Computed values

TPSS run on RuRh in R-3m finished: DOS near EF (about ±0.4 eV) = 1.138 states/eV per atom
optB88-vdW run on iron aluminum boride (FeAl2B6) in C2/m, neutral vacant boron site (Va_{B}) (site 1 of 3), 27-site supercell finished: DOS near EF (about ±0.4 eV) = 0.310 states/eV per atom, spin polarisation near the Fermi level = -7.46 %, total spin moment ms of the cell = 4.845 Bohr magnetons, maximum local spin moment = 1.679 Bohr magnetons
PBE run on tantalum titanium carbide (Ta7TiC8) in Pmmm, tungsten incorporated on the tantalum sublattice (W_{Ta}) (site 3 of 4), with 14.3% tungsten finished: DOS near EF (about ±0.4 eV) = 0.337 states/eV per atom
LDA run on MoAlB MAB phase in Cmcm finished: DOS near EF (about ±0.4 eV) = 0.233 states/eV per atom
r2SCAN+D3(BJ) run on Al1 As1 Ga1 N1 in P3m1, neutral vacant arsenic site (Va_{As}) (next to 3 Al and 1 Ga), 32-site supercell finished: DOS near EF (about ±0.4 eV) = 0.122 states/eV per atom
r2SCAN run on Ge1 Pt2 Si1 in Pm, antimony incorporated on the germanium sublattice (Sb_{Ge}) (site 4 of 4), site fraction 1/8 finished: DOS near EF (about ±0.4 eV) = 0.279 states/eV per atom
PBE run on VSiC2 in P3m1, Bi substituting for V (site 2 of 2), 12.5% Bi finished: DOS near EF (about ±0.4 eV) = 0.411 states/eV per atom
SCAN run on TaNb2MoAl12 intermetallic in Pmmm, neutral molybdenum antisite on the niobium site (Mo_{Nb}), 32-site supercell finished: DOS near EF (about ±0.4 eV) = 0.331 states/eV per atom
PBEsol run on TiTaAg3Al3 intermetallic in Pmm2 finished: DOS near EF (about ±0.4 eV) = 0.737 states/eV per atom
vdW-DF-C09 run on zirconium molybdenum nitride (Zr3MoN4) in P-6m2, titanium incorporated on the zirconium sublattice (Ti_{Zr}) (site 2 of 2), site fraction 1/12 finished: DOS near EF (about ±0.4 eV) = 0.539 states/eV per atom
PW91 run on PtGe2 (platinum digermanide) in Pnnm, gallium incorporated on the germanium sublattice (Ga_{Ge}), 25% Ga-doped, under +1% (100) epitaxial strain finished: DOS near EF (about ±0.4 eV) = 0.451 states/eV per atom
GFN1-xTB (tight binding) run on C3 Ge4 Si3 in Cm, arsenic incorporated on the germanium sublattice (As_{Ge}) (site 3 of 4), site fraction 1/12 finished: DOS near EF (about ±0.4 eV) = 0.241 states/eV per atom
LDA run on Fe9Co7 in Pm-3m finished: DOS near EF (about ±0.4 eV) = 0.608 states/eV per atom, spin polarisation near the Fermi level = -43.84 %, maximum local spin moment = 2.840 Bohr magnetons
r2SCAN run on La7Ni3 intermetallic in P63mc finished: DOS near EF (about ±0.4 eV) = 1.023 states/eV per atom
r2SCAN run on ZrNi4Sn intermetallic in F-43m, antimony incorporated on the tin sublattice (Sb_{Sn}), site fraction 1/4 finished: DOS near EF (about ±0.4 eV) = 0.774 states/eV per atom, spin polarisation near the Fermi level = -10.14 %, total spin moment ms of the cell = 4.193 Bohr magnetons, maximum local spin moment = 0.299 Bohr magnetons
r2SCAN run on Li2Mg intermetallic in Cmcm, neutral lithium antisite on the magnesium site (Li_{Mg}), 36-site supercell finished: DOS near EF (about ±0.4 eV) = 0.454 states/eV per atom
PBE run on titanium niobium molybdenum nitride (TiNb2MoN4) in P-3m1 finished: DOS near EF (about ±0.4 eV) = 0.381 states/eV per atom
r2SCAN+SOC run on Hf3TiC2N2 in P4mm, F substituting for N (next to 2 Hf and 4 Ti), 1 in 8 finished: DOS near EF (about ±0.4 eV) = 0.249 states/eV per atom
r2SCAN run on orthorhombic dinickel silicide finished: DOS near EF (about ±0.4 eV) = 0.405 states/eV per atom
PBE run on Sb in C2/m, Ge substituting for Sb, under +0.75% of biaxial strain in the (11-20) plane, 12.5% Ge (remark: doubtful) finished: DOS near EF (about ±0.4 eV) = 0.347 states/eV per atom
revPBE run on Ta6SnPb intermetallic in Pm-3 (remark: doubtful) finished: DOS near EF (about ±0.4 eV) = 0.889 states/eV per atom
LDA run on Nb1 S2 Se2 Ta1 in P3m1 (remark: doubtful) finished: DOS near EF (about ±0.4 eV) = 0.659 states/eV per atom
AM05 run on Ag6InSn intermetallic in Pmm2, mercury incorporated on the indium sublattice (Hg_{In}), site fraction 1/4 finished: DOS near EF (about ±0.4 eV) = 0.312 states/eV per atom
PBE+D3(BJ) run on Mo1 Nb1 S2 Se2 in P3m1 (remark: doubtful: the average over energy may be far from the value at the Fermi level itself, and can even change the other way) finished: DOS near EF (about ±0.4 eV) = 0.381 states/eV per atom